Calculated properties

| formula | symmetry | system | functional | remark | result |
|---|---|---|---|---|---|
| Lu2C | P-3m1 | - | r2SCAN-L | - | density of states N(E) averaged over approximately E_F ± 0.2 eV 0.646 states/eV per atom; Fermi-surface average of v_F 2.306 10⁵ m/s |
| AgCoPd₂As₂ | P4̄m2, no. 115 | on the lattice of RhCoPd2As2 | PBEsol | - | density of states N(E) averaged over approximately E_F ± 0.2 eV 0.709 states/eV per atom; DOS spin polarization near E_F 9.49 %; maximum local spin moment 0.666 Bohr magnetons |
| Pb₆ZnSTe₆ | R3m, no. 160 | - | HSE06 | doubtful: the cells may differ in a second way, such as a distortion that only some of them made, so their differences needn't come from the stated change | V/N 32.2 Å³ per atom |
| RbK₂ReO₄ | I4̄, no. 82 | -0.8% biaxial strain in the (001) plane | r2SCAN | - | calculated band gap 2.47 eV |
| V₃Al | P4/mmm, no. 123 | -2.4% biaxial strain in the (100) plane, other dimensions held | PBEsol | without LO-TO splitting | maximum zone-center phonon frequency (no LO-TO splitting) 361 cm^-1 |
| Ge₅Sb₃ | Pm3̄m, no. 221 | - | HSE06 | - | bulk modulus 69 GPa |
| Co4Zn | I4/m | at 8 GPa | r2SCAN | - | unit-cell parameter a 5.545 Å; c 3.519 Å; ρ 9.242 g/cm3; mean nearest-neighbour (NN) spacing 2.442 Å; shortest Zn–X distance (X in the first shell) 2.487 Å; maximum first-shell Zn–neighbour separation r_max 2.500 Å |
| SrPb₂Bi | P4/mmm, no. 123 | +1.6% biaxial strain in the (110) plane | PET-OMat-S (machine-learned potential) | - | V/N 33.3 Å³ per atom |